Computed values

Compound; Symmetry; Case; Functional; Result
Ag2O7P2Pd; C2/c; -; SCAN; calculated bandgap energy 1.54 eV
cubic strontium difluoride; -; (110) biaxial strain, ε_∥ = +1%, ε_⊥ = 0; r2SCAN meta-GGA; "strain-induced change in total energy 1.730 meV atom⁻¹; mean in-plane stress (negative in compression) 1.628 GPa"
AlAg; C2/m; -; r2SCAN meta-GGA; "electronic DOS in a window of about ±0.2 eV centered on the Fermi energy 0.351 states/eV per atom; avg. Fermi velocity v_F 9.613 10⁵ m/s"
C2NbP; P63mc; -; rev-vdW-DF2; electronic DOS in a window of about ±0.2 eV centered on the Fermi energy 0.744 states/eV per atom